{"formula": "Gd₃NCl₆", "sg": "P1̄, triclinic", "xc": "r2SCAN+rVV10", "heat of formation [eV per atom]": -2.5}
{"formula": "BeNiS2", "sg": "P42/mmc", "xc": "r2SCAN+rVV10", "heat of formation [eV per atom]": -0.8}
{"formula": "LaCo4Ni", "sg": "P-6m2", "xc": "DFT (PBE)", "heat of formation [eV per atom]": 0.0}
{"formula": "LiMgFeV₂O₈", "sg": "Cm, monoclinic", "xc": "r2SCAN+U", "heat of formation [eV per atom]": -2.4}
{"formula": "GaOSe", "sg": "P2₁, monoclinic", "xc": "r2SCAN+rVV10", "heat of formation [eV per atom]": -1.3}
{"formula": "YPtCu₄", "sg": "F4̄3m, cubic", "xc": "DFT (r2SCAN)", "heat of formation [eV per atom]": -0.4}
{"formula": "PbMnF₆", "sg": "R3̄, rhombohedral", "xc": "hybrid DFT (HSE06)", "heat of formation [eV per atom]": -2.5}
{"formula": "WRuB4", "sg": "P-6m2", "xc": "DFT (PBE)", "heat of formation [eV per atom]": -0.3}
{"formula": "KAlS₂", "sg": "I4̄, tetragonal", "xc": "r2SCAN+rVV10", "heat of formation [eV per atom]": -1.4}
{"formula": "NbMo₂O₆", "sg": "P4₂/mnm, tetragonal", "xc": "DFT (r2SCAN)", "heat of formation [eV per atom]": -2.3}
{"formula": "CaMgAg₂", "sg": "Fm3̄m, cubic", "xc": "DFT (PBE)", "heat of formation [eV per atom]": -0.3}
{"formula": "SnCN₂", "sg": "R3̄m, rhombohedral", "xc": "DFT (r2SCAN)", "heat of formation [eV per atom]": 0.3}
{"formula": "Ba₂LuWO₆", "sg": "Fm3̄m, cubic", "xc": "DFT (PBE)", "heat of formation [eV per atom]": -2.9}
{"formula": "LiMn₄AsS₃", "sg": "P3m1, trigonal", "xc": "DFT (r2SCAN)", "heat of formation [eV per atom]": -0.9}
{"formula": "SrTc₂P₂", "sg": "I4/mmm, tetragonal", "xc": "DFT (PBE)", "heat of formation [eV per atom]": -0.8}
{"formula": "Y₂BiAs", "sg": "I4₁/amd, tetragonal", "xc": "DFT (r2SCAN)", "heat of formation [eV per atom]": -1.4}
{"formula": "K2CaMgP2", "sg": "Ibam", "xc": "r2SCAN+rVV10", "heat of formation [eV per atom]": -0.9}
{"formula": "(SeCl3)(SO3Cl)", "sg": "P-1", "xc": "r2SCAN+D4", "heat of formation [eV per atom]": -0.8}
{"formula": "CsCuMnF₆", "sg": "C2/c, monoclinic", "xc": "DFT (r2SCAN)", "heat of formation [eV per atom]": -2.6}
{"formula": "KTlO₂", "sg": "I4/mcm, tetragonal", "xc": "r2SCAN+rVV10", "heat of formation [eV per atom]": -1.1}
{"formula": "CaGdIn₂", "sg": "P4/mmm, tetragonal", "xc": "DFT (r2SCAN)", "heat of formation [eV per atom]": -0.6}
{"formula": "wurtzite MgS", "expt.": "MgS (Fm-3m): formation enthalpy -346 kJ/mol (298.15 K)", "xc": "HSEsol", "heat of formation [eV per atom]": -1.6}
{"formula": "LaMnBiO", "sg": "P4/nmm, tetragonal", "xc": "r2SCAN+rVV10", "heat of formation [eV per atom]": -1.9}
{"formula": "VPSO₇", "sg": "P2₁, monoclinic", "xc": "r2SCAN+rVV10", "heat of formation [eV per atom]": -2.1}
{"formula": "Cr2TiO8", "sg": "C2/m", "xc": "r2SCAN+U", "heat of formation [eV per atom]": -2.0}
{"formula": "Pd₂AgCd₃", "sg": "P4/mmm, tetragonal", "xc": "DFT (r2SCAN)", "heat of formation [eV per atom]": -0.3}
{"formula": "NaGaTi₂O₆", "sg": "Amm2, orthorhombic", "case": "non-spin-polarized", "xc": "DFT (r2SCAN)", "heat of formation [eV per atom]": -2.8}
{"formula": "Sc₂Os₃Si", "sg": "P6₃/mmc, hexagonal", "xc": "DFT (r2SCAN)", "heat of formation [eV per atom]": -0.5}
{"formula": "Na₂CuZr₂S₅", "sg": "R3m, rhombohedral", "xc": "r2SCAN+rVV10", "heat of formation [eV per atom]": -1.5}
{"formula": "BaCrO3", "sg": "P63/mmc", "xc": "r2SCAN+rVV10", "heat of formation [eV per atom]": -2.7}
{"formula": "Cs2TiTe3", "sg": "Cmcm", "xc": "DFT (PBE)", "heat of formation [eV per atom]": -0.9}
{"formula": "LiOH·H₂O", "sg": "Pmn2₁, orthorhombic", "expt.": "LiOH(H2O) (C2/m): formation enthalpy -790.5 kJ/mol (298 K)", "xc": "optB86b-vdW", "heat of formation [eV per atom]": -1.3}